Computed values

PET-OMAD-S (machine-learned potential) gives CaZn2BiSb (Pmmm) a lowest optical phonon frequency at Γ (imaginary shown as negative) of -75.51 cm-1. PBEsol gives anti-NiAs-type NbN (uniaxially strained by +2.4% along [0001]) a lowest optical phonon frequency at Γ (imaginary shown as negative) of 176.0 cm-1. r2SCAN predicts that hexagonal CrSi2 (uniaxially strained by -2.4% along [0001]) has a lowest optical phonon frequency at Γ (imaginary shown as negative) of 209.7 cm-1. PBE gives CaC2-type SrC2 (uniaxially strained by +1.5% along [110]) a lowest optical phonon frequency at Γ (imaginary shown as negative) of 161.1 cm-1. PBEsol predicts that Mg3Cd (Pm-3m) has a lowest optical phonon frequency at Γ (imaginary shown as negative) of 117.9 cm-1. SevenNet-0 (machine-learned potential) predicts that FeAsI (Pmn2_1) has a lowest optical phonon frequency at Γ (imaginary shown as negative) of 86.04 cm-1. PET-OMat-S (machine-learned potential) predicts that Hf2ZrC2N (P3m1) has a lowest optical phonon frequency at Γ (imaginary shown as negative) of 107.3 cm-1. PET-MAD-S 1.6 (machine-learned potential) gives Rb2AuGaH6 (Fm-3m) a lowest optical phonon frequency at Γ (imaginary shown as negative) of -892.3 cm-1.